crystal  system  method  remark  result
RhH(CO)2(ads) → RhH(CO)(ads) + CO(ads) on Rh(111)  -  harmonic transition-state theory on optB88-vdW//rev-vdW-DF2  the same calculation in rev-vdW-DF2 missed its lab check on barriers  log10 of the forward rate constant in s⁻¹ (200 °C) 10.8; log10 of the forward rate constant in s⁻¹ (300 °C) 11.3; log10 of the forward rate constant in s⁻¹ (400 °C) 11.6; log10 of the backward rate constant in s⁻¹ (300 °C, per site at unit coverages) 11.4
GeH(SiH3)2-SiH3 in water  before any attack on the bond shown by the dash  ωB97M-V/SMD//B3LYP-D4  -  Ge-Si Wiberg bond order (bond to the leaving group) 0.99; intrinsic atomic orbital charge on the central Ge -0.13 e; intrinsic atomic orbital charge on the leaving Si 0.45 e; HOMO energy -9.609 eV; LUMO energy (may be a diffuse state) 1.008 eV
amorphous In-Ga-Zn-O (In:Ga:Zn = 5:1:6)  O atom (neighbours Zn at 2.12 Å (which has 4 O), In at 2.13 Å (5 O), In at 2.16 Å (5 O), Zn at 2.17 Å (5 O); 2.27 Å from the defect) at an O vacancy (charge +2; the missing O was bonded to 1 In and 3 Zn; nearest metals Zn at 2.0 Å, In at 2.3 Å, Zn at 2.4 Å, Zn at 2.5 Å and In at 3.6 Å), 1 eV broadening, energy scale calibrated to ZnO's measured peak  r²SCAN with a full core hole  such values missed their lab check; a learned potential made the glass  onset of the O K-edge absorption (where the cross-section reaches 0.25 Mb) 531.24 eV; centroid of the O K-edge absorption (over 528 to 548 eV) 538.14 eV; peak energy of the O K-edge absorption (1st of 5 peaks) 532.5 eV; peak energy of the O K-edge absorption (2nd of 5 peaks) 537.2 eV; peak energy of the O K-edge absorption (3rd of 5 peaks) 539.4 eV; peak energy of the O K-edge absorption (4th of 5 peaks) 543.5 eV
α-cristobalite SiO2(101) with 4.9 single silanols per nm²  reaction OH* + EtSH → SEt* + H2O (surface group's replacement), 1.63 nm² cell  transition-state theory on rev-vdW-DF2//r²SCAN+rVV10  not checked against measurements  log10 of the rate of crossing the barrier in s⁻¹ (from the gas at 1 Torr, per free site, 100 °C) -12.5; log10 of the rate of crossing the barrier in s⁻¹ (from the gas at 1 Torr, per free site, 200 °C) -9.8; log10 of the rate of crossing the barrier in s⁻¹ (from the gas at 1 Torr, per free site, 300 °C) -8.0; log10 of the rate of crossing the barrier in s⁻¹ (from the gas at 1 Torr, per free site, 400 °C) -6.7; log10 of the rate constant of crossing the barrier in s⁻¹ (from the adsorbed state, 100 °C) -7.9; log10 of the rate constant of crossing the barrier in s⁻¹ (from the adsorbed state, 200 °C) -3.7